{"formula": "InP", "sg": "F-43m, cubic", "case": "P-site In in the core of the 30° P-core Shockley partial, Burgers vector 1/6⟨112⟩, line along ⟨110⟩, glide plane (111), core structure: glide set, with its core atoms paired along the line, one defect per 16.7 Å of line", "xc": "HSE06 on r2SCAN geometries", "remark": "the same calculation in r2SCAN missed its lab check in Si", "defect–dislocation binding energy at midgap E_F, q = 0 at the core and q = +1 in the bulk, positive for attraction [eV]": 1.51, "defect–dislocation binding energy for q = 0, positive for attraction [eV]": 1.56, "defect–dislocation binding energy for q = -1, positive for attraction [eV]": 1.49}
{"formula": "Si", "sg": "Fd-3m", "case": "Rh on Si's site at the 90° Shockley partial, Burgers vector 1/6⟨112⟩, line along ⟨110⟩, glide plane (111), core structure: glide set, with the single-period reconstruction, one defect per 15.4 Å of line", "xc": "dielectric-dependent r2SCAN hybrid on r2SCAN geometries", "remark": "the same calculation in r2SCAN missed its lab check", "defect–dislocation binding energy at midgap E_F, q = -1 at the core and q = +1 in the bulk, positive for attraction [eV]": 1.39}
{"formula": "SiC", "sg": "P6_3mc, hexagonal", "case": "O_i at the 90° C-core Shockley partial in the basal plane, 4H polytype, Burgers vector 1/3⟨1-100⟩, line along ⟨11-20⟩, glide plane (0001), core structure: glide set, with the single-period reconstruction, one defect per 12.3 Å of line", "xc": "DFT (r2SCAN)", "remark": "this method missed its lab check in Si; the core shifts or is rebuilt, so it depends on the defects' spacing", "dislocation binding energy for a Fermi level 0.51 eV above the valence band maximum, positive if attractive [eV]": 6.35, "dislocation binding energy for a Fermi level 2.07 eV above the valence band maximum, positive if attractive [eV]": 4.43}
{"formula": "GaAs", "sg": "F-43m, cubic", "case": "Ni_i at the As core of the perfect 60° dislocation, Burgers vector 1/2⟨110⟩, line along ⟨110⟩, glide plane (111), core structure: glide set, with a 5/7 ring and a single period, one defect per 16.0 Å of line", "xc": "DFT (r2SCAN)", "remark": "this method missed its lab check in Si", "defect–dislocation binding energy for q = 0, positive for attraction [eV]": 1.22, "defect–dislocation binding energy for q = +1, positive for attraction [eV]": 1.31}
{"formula": "Ta", "sg": "Im-3m, cubic", "case": "N in an interstitial site at the mixed dislocation with b = (1/2)⟨111⟩ and a 71° angle between line and Burgers vector, dislocation with b = 1/2⟨111⟩ lying along ⟨111⟩ in the (110) slip plane, defect–image distance 8.5 Å along the line", "xc": "DFT-PBEsol", "remark": "the same calculation in r2SCAN missed its lab check", "defect–dislocation interaction energy, with attraction counted as positive [eV]": 0.33}
{"formula": "Ge", "sg": "Fd-3m, cubic", "case": "Ge-site Fe impurity at the 30-degree Shockley partial dislocation, Burgers vector 1/6⟨112⟩, line along ⟨110⟩, glide plane (111), core structure: glide set, with its core atoms paired along the line, one defect per 16.1 Å of line", "xc": "HSE06 on r2SCAN geometries", "remark": "the same calculation in r2SCAN missed its lab check in Si; an electronic state is unsure", "dislocation binding energy for a Fermi level 0.11 eV above the valence band maximum, positive if attractive [eV]": 0.76, "dislocation binding energy for a Fermi level 0.61 eV above the valence band maximum, positive if attractive [eV]": 0.65}
{"formula": "AlN", "sg": "P6_3mc, hexagonal", "case": "interstitial Li at the threading mixed (a+c) dislocation, 1/3⟨11-23⟩ dislocation on (1-100), line parallel to [0001], energetically preferred core among those found, defect–defect distance along the line 10.0 Å", "xc": "HSE06 on r2SCAN geometries", "remark": "the same calculation in r2SCAN missed its lab check in Si; the core shifts or is rebuilt, so it depends on the defects' spacing; may not be converged with the cell's size", "defect–dislocation binding energy at midgap E_F, q = 0 at the core and q = +1 in the bulk, positive for attraction [eV]": 1.53, "defect–dislocation binding energy for q = +1, positive for attraction [eV]": 1.22}
{"formula": "GaP", "sg": "F-43m", "case": "As on Ga's site at the Ga core of the perfect 60° dislocation, Burgers vector 1/2⟨110⟩, line along ⟨110⟩, glide plane (111), core structure: glide set, with a 5/7 ring and a single period, one defect per 15.4 Å of line", "xc": "dielectric-dependent r2SCAN hybrid on r2SCAN geometries", "remark": "the same calculation in r2SCAN missed its lab check in Si", "defect–dislocation binding energy at midgap E_F, q = 0 at the core and q = +1 in the bulk, positive for attraction [eV]": 3.01}
{"formula": "ZnTe", "sg": "F-43m, cubic", "case": "interstitial H at the perfect screw dislocation, Burgers vector 1/2⟨110⟩, line along ⟨110⟩, lowest-energy core found, one defect per 17.3 Å of dislocation line", "xc": "HSE06 on r2SCAN geometries", "remark": "the same calculation in r2SCAN missed its lab check in Si", "defect–dislocation binding energy at midgap E_F, q = -1 at the core and q = +1 in the bulk, positive for attraction [eV]": 1.45, "defect–dislocation binding energy for q = +1, positive for attraction [eV]": 0.92, "defect–dislocation binding energy for q = -1, positive for attraction [eV]": 1.50}
{"formula": "GaSb", "sg": "F-43m, cubic", "case": "Ga-site Si in the core of the 90° Ga-core Shockley partial, Burgers vector 1/6⟨112⟩, line along ⟨110⟩, glide plane (111), core structure: glide set, with the double-period reconstruction, one defect per 17.3 Å of line", "xc": "HSE06 on r2SCAN geometries", "remark": "the same calculation in r2SCAN missed its lab check in Si; includes the potential of a charged line, which depends on the cell; an electronic state is unsure", "dislocation binding energy for a Fermi level 0.1 eV above the valence band maximum, positive if attractive [eV]": 0.58, "dislocation binding energy for a Fermi level 0.68 eV above the valence band maximum, positive if attractive [eV]": 0.58}
{"formula": "ZnSe", "sg": "F-43m, cubic", "case": "Se vacancy at the Se-core 30° Shockley partial, dislocation with b = 1/6⟨112⟩ and u = ⟨110⟩ on the (111) slip plane, lowest-energy core found, one defect per 16.0 Å of dislocation", "xc": "HSE06 on r2SCAN geometries", "remark": "the same calculation in r2SCAN missed its lab check in Si", "defect–dislocation binding energy for q = 0, positive for attraction [eV]": 1.36}
{"formula": "CdTe", "sg": "F-43m, cubic", "case": "Cd-site Al in the core of the 30° Cd-core Shockley partial, Burgers vector 1/6⟨112⟩, line along ⟨110⟩, glide plane (111), core structure: glide set, unreconstructed, one defect per 18.5 Å of line", "xc": "HSE06 on r2SCAN geometries", "remark": "the same calculation in r2SCAN missed its lab check in Si; only the best place tried, as it's hardly bound or is repelled; includes the potential of a charged line, which depends on the cell", "defect–dislocation binding energy for q = +1, positive for attraction [eV]": -0.15}
{"formula": "C", "sg": "Fd-3m, cubic", "case": "vacant C site at the 1/2⟨110⟩{001} Lomer edge dislocation, Burgers vector 1/2⟨110⟩, line along ⟨110⟩, glide plane (001), core structure: 5/7 ring, one defect per 10.1 Å of line", "xc": "DFT (r2SCAN)", "remark": "this method missed its lab check in Si; the crystal between the cell's cores is strongly sheared", "defect–dislocation binding energy for q = -1, positive for attraction [eV]": 2.34, "defect–dislocation binding energy for q = +1, positive for attraction [eV]": 2.14, "defect–dislocation binding energy for q = 0, positive for attraction [eV]": 2.27, "defect–dislocation binding energy for q = -2, positive for attraction [eV]": 3.57}
{"formula": "ZnS", "sg": "F-43m, cubic", "case": "S-site O in the core of the 30° S-core Shockley partial, Burgers vector 1/6⟨112⟩, line along ⟨110⟩, glide plane (111), core structure: glide set, unreconstructed, one defect per 15.2 Å of line", "xc": "DFT (r2SCAN)", "remark": "this method missed its lab check in Si", "defect–dislocation binding energy for q = 0, positive for attraction [eV]": 0.73}
{"formula": "BP", "sg": "F-43m, cubic", "case": "substitutional Ga on the P site at the B-core 30° Shockley partial, Burgers vector 1/6⟨112⟩, line along ⟨110⟩, glide plane (111), core structure: glide set, with its core atoms paired along the line, one defect per 12.8 Å of line", "xc": "dielectric-dependent r2SCAN hybrid on r2SCAN geometries", "remark": "the same calculation in r2SCAN missed its lab check in Si", "defect–dislocation binding energy at midgap E_F, q = 0 at the core and q = -1 in the bulk, positive for attraction [eV]": 0.87}